* tetragonal Cu1 N2 P1 in I-42d: phonons at Γ and the response to a field (r2SCAN+rVV10) static relative permittivity supplied to AMSET 10.2, effective PO phonon energy ħω_PO 98 meV
* monoclinic Se5 Te1 in C2: phonons at Γ and the response to a field (r2SCAN+rVV10) static relative permittivity supplied to AMSET 15.1, effective PO phonon energy ħω_PO 15 meV
* orthorhombic Bi2 S1 Se2 in Pnma: phonons at Γ and the response to a field (r2SCAN+rVV10) static relative permittivity supplied to AMSET 68.6, effective PO phonon energy ħω_PO 20 meV
* scheelite ZrGeO4: phonons at Γ and the response to a field (r2SCAN) static relative permittivity supplied to AMSET 17.1, effective PO phonon energy ħω_PO 73 meV
* monoclinic As1 Mg1 P1 Si1 in Cc, temperature: 600, bands: hse06, carriers: electrons, doping: 19: phonons at Γ and the response to a field (r2SCAN) static relative permittivity supplied to AMSET 10.5, effective PO phonon energy ħω_PO 49 meV
* tetragonal Be1 Cd4 Se5 in I-4: phonons at Γ and the response to a field (r2SCAN+rVV10) static relative permittivity supplied to AMSET 9.8, effective PO phonon energy ħω_PO 26 meV
* cubic C3 Sc4 in I-43d, temperature: 900, carriers: holes, doping: 19: phonons at Γ and the response to a field (r2SCAN+rVV10) static relative permittivity supplied to AMSET 51.1, effective PO phonon energy ħω_PO 57 meV
* orthorhombic K2 Pt1 S2 in Immm, temperature: 600, bands: hse06, carriers: electrons, doping: 19: phonons at Γ and the response to a field (r2SCAN+rVV10) static relative permittivity supplied to AMSET 8.1, effective PO phonon energy ħω_PO 22 meV
* NaSn in I41/acd: phonons at Γ and the response to a field (r2SCAN) static relative permittivity supplied to AMSET 26.7, effective PO phonon energy ħω_PO 15 meV
* cubic Au3 La3 Sb4 in I-43d: phonons at Γ and the response to a field (r2SCAN+rVV10) static relative permittivity supplied to AMSET 27.9, effective PO phonon energy ħω_PO 14 meV
* orthorhombic Ag1 In1 S4 Zn2 in Pmn21, temperature: 900, bands: hse06, carriers: holes, doping: 19: phonons at Γ and the response to a field (r2SCAN) static relative permittivity supplied to AMSET 8.9, effective PO phonon energy ħω_PO 38 meV
* AgGa2AsSe2 in I-4m2: phonons at Γ and the response to a field (r2SCAN+rVV10) static relative permittivity supplied to AMSET 12.0, effective PO phonon energy ħω_PO 25 meV
* rhombohedral Bi1 Cd1 O3 in R3: phonons at Γ and the response to a field (r2SCAN) static relative permittivity supplied to AMSET 22.6, effective PO phonon energy ħω_PO 50 meV
* In3AsSe3 in Cm: phonons at Γ and the response to a field (r2SCAN+rVV10) static relative permittivity supplied to AMSET 13.3, effective PO phonon energy ħω_PO 14 meV
* cubic Mg4 Se1 Te3 in P-43m, temperature: 300, bands: hse06, carriers: electrons, doping: 19: phonons at Γ and the response to a field (r2SCAN+rVV10) static relative permittivity supplied to AMSET 7.1, effective PO phonon energy ħω_PO 38 meV
* tetragonal Ba1 Bi2 O1 Sr3 in I4mm: phonons at Γ and the response to a field (r2SCAN+rVV10) static relative permittivity supplied to AMSET 17.7, effective PO phonon energy ħω_PO 21 meV
* tetragonal Ga2 Ge1 S1 in I-42d: phonons at Γ and the response to a field (r2SCAN+rVV10) static relative permittivity supplied to AMSET 15.0, effective PO phonon energy ħω_PO 37 meV
* orthorhombic K2 Pd3 Se4 in Fddd: phonons at Γ and the response to a field (r2SCAN+rVV10) static relative permittivity supplied to AMSET 11.4, effective PO phonon energy ħω_PO 14 meV
* tetragonal As4 Be2 Ge1 Sn1 in I-4: phonons at Γ and the response to a field (r2SCAN) static relative permittivity supplied to AMSET 12.8, effective PO phonon energy ħω_PO 31 meV
* orthorhombic Ba3 Ce1 Te7 in Imm2: phonons at Γ and the response to a field (r2SCAN+rVV10) static relative permittivity supplied to AMSET 17.2, effective PO phonon energy ħω_PO 15 meV
* tetragonal Ag1 Al1 Cd2 Te4 in I-42m: phonons at Γ and the response to a field (r2SCAN+rVV10) static relative permittivity supplied to AMSET 10.1, effective PO phonon energy ħω_PO 20 meV
* chalcopyrite CdSnP2: phonons at Γ and the response to a field (r2SCAN+rVV10) static relative permittivity supplied to AMSET 13.2, effective PO phonon energy ħω_PO 39 meV
* orthorhombic Be1 Ge1 N2 in Pna21: phonons at Γ and the response to a field (r2SCAN) static relative permittivity supplied to AMSET 9.1, effective PO phonon energy ħω_PO 106 meV
* monoclinic As2 P6 Sr5 in C2/m, temperature: 600, bands: hse06, carriers: holes, doping: 19: phonons at Γ and the response to a field (r2SCAN+rVV10) static relative permittivity supplied to AMSET 16.2, effective PO phonon energy ħω_PO 27 meV
* LaF3 in P63/mmc: phonons at Γ and the response to a field (r2SCAN+rVV10) static relative permittivity supplied to AMSET 15.3, effective PO phonon energy ħω_PO 50 meV
* orthorhombic S1 Te4 Zn5 in Imm2: phonons at Γ and the response to a field (r2SCAN+rVV10) static relative permittivity supplied to AMSET 10.3, effective PO phonon energy ħω_PO 29 meV
* cubic Bi1 Rh1 Se1 in P213, temperature: 600, bands: hse06, carriers: holes, doping: 19: phonons at Γ and the response to a field (r2SCAN) static relative permittivity supplied to AMSET 35.0, effective PO phonon energy ħω_PO 20 meV
* rhombohedral As1 Ga1 S1 Zn1 in R3m: phonons at Γ and the response to a field (r2SCAN) static relative permittivity supplied to AMSET 11.0, effective PO phonon energy ħω_PO 38 meV
* La3Cu3Sb4 in I-43d: phonons at Γ and the response to a field (r2SCAN) static relative permittivity supplied to AMSET 27.5, effective PO phonon energy ħω_PO 17 meV
* tetragonal Al1 Ga1 Sb2 in P-4m2: phonons at Γ and the response to a field (r2SCAN+rVV10) static relative permittivity supplied to AMSET 13.6, effective PO phonon energy ħω_PO 32 meV
* monoclinic Cd1 Cu2 S1 Se3 Si1 in Cm: phonons at Γ and the response to a field (r2SCAN) static relative permittivity supplied to AMSET 10.7, effective PO phonon energy ħω_PO 23 meV
* cubic Rh1 Sb1 Se1 in P213: phonons at Γ and the response to a field (r2SCAN) static relative permittivity supplied to AMSET 24.9, effective PO phonon energy ħω_PO 26 meV